Computed values

SbPo2Te2 (space group R-3m, No. 166), start: r²SCAN / G₀W₀@r2SCAN / G0W0 quasiparticle lifetime of electrons 2 eV above the Fermi level: 6.3 fs / inelastic mean free path of electrons at 2 eV from one-shot GW: 5.5 nm / G0W0 hole lifetime at 2 eV: 7.2 fs / inelastic mean free path (IMFP) of 2 eV holes from G₀W₀: 8.5 nm / inelastic mean free path of electrons at 5 eV from one-shot GW: 4.0 nm
TiTaC2 (space group P63/mmc, No. 194) / G₀W₀@r2SCAN / G0W0 quasiparticle lifetime of electrons 2 eV above the Fermi level: 11.0 fs / inelastic mean free path of electrons at 2 eV from one-shot GW: 3.6 nm / inelastic mean free path of electrons at 5 eV from one-shot GW: 0.8 nm / G0W0 hole lifetime at 2 eV: 10.0 fs / inelastic mean free path (IMFP) of 2 eV holes from G₀W₀: 4.8 nm
epsilon-Cu15Si4 / G₀W₀@r2SCAN / G0W0 quasiparticle lifetime of electrons 2 eV above the Fermi level: 18.8 fs / inelastic mean free path of electrons at 2 eV from one-shot GW: 8.3 nm / inelastic mean free path of electrons at 5 eV from one-shot GW: 1.9 nm / G0W0 hole lifetime at 2 eV: 20.7 fs / inelastic mean free path (IMFP) of 2 eV holes from G₀W₀: 2.9 nm
YBiSe2 (space group R-3m, No. 166) / G₀W₀@r2SCAN / G0W0 quasiparticle lifetime of electrons 2 eV above the Fermi level: 7.7 fs / inelastic mean free path of electrons at 2 eV from one-shot GW: 3.6 nm / inelastic mean free path of electrons at 5 eV from one-shot GW: 1.6 nm / G0W0 hole lifetime at 2 eV: 13.4 fs / inelastic mean free path (IMFP) of 2 eV holes from G₀W₀: 4.3 nm
GeAs4 (space group R-3m, No. 166) / G₀W₀@r2SCAN / G0W0 quasiparticle lifetime of electrons 2 eV above the Fermi level: 10.4 fs / inelastic mean free path of electrons at 2 eV from one-shot GW: 14.0 nm / inelastic mean free path of electrons at 5 eV from one-shot GW: 3.2 nm / G0W0 hole lifetime at 2 eV: 7.2 fs / inelastic mean free path (IMFP) of 2 eV holes from G₀W₀: 8.6 nm
1T-NbS2 / G₀W₀@r2SCAN / G0W0 quasiparticle lifetime of electrons 2 eV above the Fermi level: 2.1 fs / inelastic mean free path of electrons at 2 eV from one-shot GW: 0.7 nm / inelastic mean free path of electrons at 5 eV from one-shot GW: 0.7 nm / G0W0 hole lifetime at 2 eV: 7.1 fs / inelastic mean free path (IMFP) of 2 eV holes from G₀W₀: 3.3 nm
Cu2In3Al (space group R3m) / G₀W₀@r2SCAN / G0W0 quasiparticle lifetime of electrons 2 eV above the Fermi level: 15.7 fs / inelastic mean free path of electrons at 2 eV from one-shot GW: 20.3 nm / inelastic mean free path of electrons at 5 eV from one-shot GW: 3.9 nm / G0W0 hole lifetime at 2 eV: 10.8 fs / inelastic mean free path (IMFP) of 2 eV holes from G₀W₀: 9.8 nm
PbSn2As2 (space group R-3m, No. 166) / G₀W₀@r2SCAN / G0W0 quasiparticle lifetime of electrons 2 eV above the Fermi level: 11.5 fs / inelastic mean free path of electrons at 2 eV from one-shot GW: 15.5 nm / inelastic mean free path of electrons at 5 eV from one-shot GW: 2.4 nm / G0W0 hole lifetime at 2 eV: 11.8 fs / inelastic mean free path (IMFP) of 2 eV holes from G₀W₀: 8.9 nm
ordered Hf0.75Zr0.25N (space group Pm-3m, No. 221) / G₀W₀@r2SCAN / G0W0 quasiparticle lifetime of electrons 2 eV above the Fermi level: 7.4 fs / inelastic mean free path of electrons at 2 eV from one-shot GW: 6.7 nm / inelastic mean free path of electrons at 5 eV from one-shot GW: 1.2 nm / G0W0 hole lifetime at 2 eV: 6.8 fs / inelastic mean free path (IMFP) of 2 eV holes from G₀W₀: 6.8 nm
CdIn (space group P4/nmm, No. 129) / G₀W₀@r2SCAN / G0W0 quasiparticle lifetime of electrons 2 eV above the Fermi level: 12.7 fs / inelastic mean free path of electrons at 2 eV from one-shot GW: 19.5 nm / inelastic mean free path of electrons at 5 eV from one-shot GW: 4.2 nm / G0W0 hole lifetime at 2 eV: 11.4 fs / inelastic mean free path (IMFP) of 2 eV holes from G₀W₀: 15.3 nm
TiNbC2 (space group R-3m, No. 166) / G₀W₀@r2SCAN / G0W0 quasiparticle lifetime of electrons 2 eV above the Fermi level: 9.0 fs / inelastic mean free path of electrons at 2 eV from one-shot GW: 4.2 nm / inelastic mean free path of electrons at 5 eV from one-shot GW: 1.1 nm / G0W0 hole lifetime at 2 eV: 13.3 fs / inelastic mean free path (IMFP) of 2 eV holes from G₀W₀: 9.5 nm
LuC (space group Fm-3m) / G₀W₀@r2SCAN / G0W0 quasiparticle lifetime of electrons 2 eV above the Fermi level: 4.0 fs / inelastic mean free path of electrons at 2 eV from one-shot GW: 3.6 nm / inelastic mean free path of electrons at 5 eV from one-shot GW: 2.3 nm / G0W0 hole lifetime at 2 eV: 1.0 fs / inelastic mean free path (IMFP) of 2 eV holes from G₀W₀: 0.5 nm
Hf5Te4 (space group I4/m, No. 87) / G₀W₀@r2SCAN / G0W0 quasiparticle lifetime of electrons 2 eV above the Fermi level: 6.5 fs / inelastic mean free path of electrons at 2 eV from one-shot GW: 2.1 nm / inelastic mean free path of electrons at 5 eV from one-shot GW: 0.5 nm / G0W0 hole lifetime at 2 eV: 4.3 fs / inelastic mean free path (IMFP) of 2 eV holes from G₀W₀: 1.1 nm
Ag3Sn (space group P63/mmc) / G₀W₀@r2SCAN / G0W0 quasiparticle lifetime of electrons 2 eV above the Fermi level: 17.5 fs / inelastic mean free path of electrons at 2 eV from one-shot GW: 17.9 nm / inelastic mean free path of electrons at 5 eV from one-shot GW: 3.7 nm / G0W0 hole lifetime at 2 eV: 10.2 fs / inelastic mean free path (IMFP) of 2 eV holes from G₀W₀: 7.8 nm
SrAu4Zn (space group P-6m2) / G₀W₀@r2SCAN / G0W0 quasiparticle lifetime of electrons 2 eV above the Fermi level: 7.3 fs / inelastic mean free path of electrons at 2 eV from one-shot GW: 5.5 nm / inelastic mean free path of electrons at 5 eV from one-shot GW: 1.4 nm / G0W0 hole lifetime at 2 eV: 9.2 fs / inelastic mean free path (IMFP) of 2 eV holes from G₀W₀: 5.3 nm
Po3Se4 (space group R-3m), start: r²SCAN / G₀W₀@r2SCAN / G0W0 quasiparticle lifetime of electrons 2 eV above the Fermi level: 4.1 fs / inelastic mean free path of electrons at 2 eV from one-shot GW: 2.9 nm / G0W0 hole lifetime at 2 eV: 7.4 fs / inelastic mean free path (IMFP) of 2 eV holes from G₀W₀: 5.8 nm / inelastic mean free path of electrons at 5 eV from one-shot GW: 4.6 nm